reaction Al(N(CH3)2)(Cp)* → Al(Cp)* + N(CH3)2* on Al-terminated Al3Ti(110) by RPBE//rev-vdW-DF2 → activation barrier from the adsorbed reactant 0.80 eV
conversion of the ring species cyclo[CH(CH3)CH2CH2CH2CH2CH2]* to cyclo[C(CH3)CH2CH2CH2CH2CH2]* with release of H* onto Mo(110) by optB88-vdW//rev-vdW-DF2 (remark: the same calculation in rev-vdW-DF2 missed its lab check) → activation barrier from the adsorbed reactant 1.02 eV, energy of the transition state relative to the gas-phase reactant 0.17 eV
reaction Me-amd* → CH3NC(CH3)NCH2* + H* on Al/Ni-terminated NiAl(110), Me-amd: N,N'-dimethylacetamidinate by RPBE//rev-vdW-DF2 → activation barrier from the adsorbed reactant 1.40 eV
surface reaction CH3CH2CH2CH_ads → CH3CH2CH2C_ads + H_ads on single-crystal Ru(10-15) by r²SCAN+rVV10//rev-vdW-DF2 (remark: the same calculation in rev-vdW-DF2 missed its lab check) → activation barrier from the adsorbed reactant 0.09 eV
reaction Ir(acac)(CO)2* → Ir(acac)(CO)* + CO* on Si-terminated IrSi(011) (axes b < a < c), acac: acetylacetonate by r²SCAN+rVV10//rev-vdW-DF2 (remark: the same calculation in rev-vdW-DF2 missed its lab check; the saddle has no imaginary mode on a rigid slab) → activation barrier from the adsorbed reactant 0.63 eV, energy of the transition state relative to the gas-phase reactant -2.72 eV
the reaction CH3* → CH2* + H* on Hf/N-terminated HfN(100) by r²SCAN+rVV10//rev-vdW-DF2 (remark: the same calculation in rev-vdW-DF2 missed its lab check; the program warned about an electronic state) → activation barrier from the adsorbed reactant 1.54 eV
hydrogen transfer from adsorbed SiHN(C(CH3)(NCH3))(CH3) to the Ir(111) surface leaving adsorbed SiN(C(CH3)(NCH3))(CH3) by rev-vdW-DF2 (remark: this method missed its lab check) → activation barrier from the adsorbed reactant 0.76 eV
elementary step Co(cyclo[C(CHCH3)CHCHCHCH])* → Co* + cyclo[C(CHCH3)CHCHCHCH]* over CoSi2(111) with Si termination by r²SCAN+rVV10//rev-vdW-DF2 (remark: the same calculation in rev-vdW-DF2 missed its lab check; the program warned about an electronic state) → activation barrier from the adsorbed reactant 1.33 eV
surface reaction BF3_ads → BF2_ads + F_ads on single-crystal W(110) by RPBE//rev-vdW-DF2 → activation barrier from the adsorbed reactant 0.26 eV, energy of the transition state relative to the gas-phase reactant 0.33 eV
the reaction CH3CH2CH2CH* → CH3CH2CH2C* + H* on Rh(211) by optB88-vdW//rev-vdW-DF2 (remark: the same calculation in rev-vdW-DF2 missed its lab check) → activation barrier from the adsorbed reactant 0.32 eV
splitting of CH2CCH* into co-products CH2C* and CH* on the (111) face of copper by optB88-vdW//rev-vdW-DF2 (remark: the same calculation in rev-vdW-DF2 missed its lab check) → activation barrier from the adsorbed reactant 1.62 eV
surface reaction CH2CO_ads → CHCO_ads + H_ads on single-crystal Pt(111) by optB88-vdW//rev-vdW-DF2 (remark: the same calculation in rev-vdW-DF2 missed its lab check) → activation barrier from the adsorbed reactant 0.83 eV, energy of the transition state relative to the gas-phase reactant -1.00 eV
SiI2N(C(CH3)(NCH3))(CH3)* → SiIN(C(CH3)(NCH3))(CH3)* + I* on the Ni/Si-terminated NiSi(111) surface by rev-vdW-DF2 (remark: this method missed its lab check) → activation barrier from the adsorbed reactant 0.12 eV
surface reaction SiH2Br_ads → SiH2_ads + Br_ads on C54-type TiSi2(131) terminated by both Si and Ti atoms (axis convention a < b < c) by optB88-vdW//rev-vdW-DF2 (remark: the same calculation in rev-vdW-DF2 missed its lab check) → activation barrier from the adsorbed reactant 0.01 eV
surface reaction CH2CH_ads → C2H2_ads + H_ads on Al3Sc(111), Al/Sc termination by r²SCAN+rVV10//rev-vdW-DF2 (remark: the same calculation in rev-vdW-DF2 missed its lab check) → activation barrier from the adsorbed reactant 0.48 eV
loss of one Br atom from adsorbed SiBr2Cl to the surface, forming SiBrCl* and Br*, on Si-terminated MoSi2(112) in the tetragonal phase by rev-vdW-DF2 (remark: this method missed its lab check) → activation barrier from the adsorbed reactant 0.10 eV
the reaction AlH(N(CH3)2)2* → AlH(N(CH3)2)* + N(CH3)2* on Al-terminated Al3Ta(110) by rev-vdW-DF2 (remark: this method missed its lab check) → activation barrier from the adsorbed reactant 1.05 eV, energy of the transition state relative to the gas-phase reactant -1.99 eV
reaction Mo((CH3)3CN)2(NH)* → Mo((CH3)3CN)2N* + H* on Mo/N-terminated β-Mo2N(001) by RPBE//rev-vdW-DF2 (remark: the program warned about an electronic state) → activation barrier from the adsorbed reactant 1.20 eV
surface reaction HCO_ads → CO_ads + H_ads on CoAl(110), Al/Co termination by rev-vdW-DF2 (remark: this method missed its lab check; the saddle is mainly another motion than the bond's breaking) → activation barrier from the adsorbed reactant 0.62 eV
cyclo[C(CH2CH3)CH2CH2CH2CH](a) → cyclo[C(CH2CH3)CH2CH2CHCH](a) + H(a) step on a NiSi2(111) slab with Si termination by RPBE//rev-vdW-DF2 (remark: the reactant is unbound in this method, so this means little) → activation barrier from the adsorbed reactant 0.89 eV
surface reaction NH2N_ads → NHN_ads + H_ads on single-crystal Ni(111) by RPBE//rev-vdW-DF2 → activation barrier from the adsorbed reactant 1.33 eV
the reaction cyclo[CH(CH2CH3)CH2CH2CH2CH2]* → cyclo[C(CH2CH3)CH2CH2CH2CH2]* + H* on Ru/Si-terminated CsCl-type RuSi(110) by r²SCAN+rVV10//rev-vdW-DF2 (remark: the same calculation in rev-vdW-DF2 missed its lab check) → activation barrier from the adsorbed reactant 1.44 eV, energy of the transition state relative to the gas-phase reactant 0.56 eV
TaBr4(ads) → TaBr3(ads) + Br(ads) on ε-TaN(10-11) (N termination) by rev-vdW-DF2 (remark: this method missed its lab check) → activation barrier from the adsorbed reactant 0.19 eV
the reaction CH* → C* + H* on Si-terminated ZrSi2(021) (axes c < a < b) by RPBE//rev-vdW-DF2 → activation barrier from the adsorbed reactant 1.65 eV